First-principles data

H replacing O in the TiN(001)/m-HfO2(010)/TiN(001) stack with 3.7 additional O per square nanometre (interface #1, 10.0 Å from the electrode's outermost atomic layer, in the monoclinic phase of HfO2, CN = 3 (Hf), 9.4×10¹³/cm²) was studied in LAK (remark: one site in one model; includes a wider rearrangement of the stack; not checked against measurements), where its ΔEf at the gate-electrode Fermi level, H2 and O2 molecules as references equals 4.76 eV.